Computed values

Ag2ZnCl4 (I-42m) by HSEsol → calculated band gap 3.7 eV
strontium copper germanide SrCuGe (#194), biaxially strained by +0.8% in the (11-20) plane by DFT-LDA → calculated band gap 0.0 eV
potassium rubidium thallium iodide KRb3Tl2I6 (#5) by hybrid DFT (HSE06) → calculated band gap 4.1 eV
Ta-Pd compound Ta3Pd2 (#139), biaxially strained by -2% in the (001) plane by hybrid DFT (HSE06) → calculated band gap 0.0 eV
beryllium oxide BeO (#223), pressurized to 5 GPa by hybrid DFT (HSE06) → calculated band gap 7.1 eV [observed: BeO (P63mc) at ambient pressure: band gap 10.4 eV]
rocksalt GaN (#225), biaxially strained by -2% in the (111) plane by DFT (r2SCAN) → calculated band gap 1.3 eV [observed: unstrained GaN (hexagonal): band gap 3.4 eV (298 K, direct, approximate)]
Ca-Zn-Ga-Al compound CaZn2GaAl (#5) by rVV10 → calculated band gap 0.0 eV
CaSbO2Cl (P21/m), -1% biaxial strain in the (001) plane by DD-r²SCANH+SOC → calculated band gap 5.5 eV